formula; symmetry; case; theory; remark; result
HfO2; Pca21; Br on O's site, site 4a at 0.13 0.43 0.36, in the growth that favours it most; r²SCAN with HSE06 band edges; further charges may be stable; energy of defect formation with the Fermi level at the gap centre 2.55 eV
NaNdO8S2; P-1; neutral vacant Na site, Na-rich growth conditions; r²SCAN; -; formation energy 5.88 eV
Fe6Sc12Sn; Im-3; -; r²SCAN; -; "closest Fe–Fe contact distance 2.13 Å; NN Sc–Fe separation 2.54 Å; NN Sc–Sn separation 3.21 Å"
IrO12Y6; R-3; (11-20) facet, Y-terminated, with O beneath, from the bulk band edges; r²SCAN; -; electron affinity χ 3.05 eV